Crystal	Space group	Case	Functional	Remark	Highest stable charge q [e]
MgZnSe<sub>2</sub>	P-4m2	zinc-site iridium (IrZn), atomically ordered alloy	hybrid DFT (HSE06)	a charge may not be stable	2
BiSbTe<sub>3</sub>	P2/m	boron interstitial defect (B<sub>i</sub>), atomically ordered alloy	DD-RSH-CAM	a charge may not be stable; a lower state may be missing; a further charge may be stable; this method missed its lab check	3